Formula	Space group	Case	Functional	Remark	dNN(Mn–Ge) [Å]	Radial force constant of the shortest Mn–Ge pair [eV/Å²]	d(Mn–Ge) for the 2nd–4th nearest Ge atoms [Å]	Mn–Ge stretching force constant for the 2nd to 4th nearest Ge atoms [eV/Å²]
diamond-cubic Ge	Fd-3m	Mn on Ge's site, neutral, 3 unpaired electrons	HSE06	from a small supercell, whose images affect the defect strongly	2.48	6.8	2.50	5.2